formula & symmetry & method & heat of formation [eV atom⁻¹] \\
\hline
monoclinic HfZrC & C2/m & DFT-PBEsol & -0.69 \\
trigonal Sc$_4$V$_2$O$_9$ & P$\bar{3}$c1 & r2SCAN+U & -3.42 \\